[ωB97M-V/SMD//B3LYP-D4 with no outer waters] [Sn(OH)5(H2O)]⁻ in aqueous solution, octahedral, spin multiplicity 1: smallest Sn–O(hydroxide) Wiberg bond index (WBI) = 0.54, maximum Sn–OH Wiberg bond index = 0.56, Sn–OH2 Wiberg bond index = 0.21